Simulation summary

DFT-PBEsol run on AlBSb2 (space group R3m), neutral antimony vacancy (V(Sb)) (next to 3 Al and 1 B), 28-atom cell finished: density of states within about 0.4 eV of the Fermi level = 0.188 states/eV per atom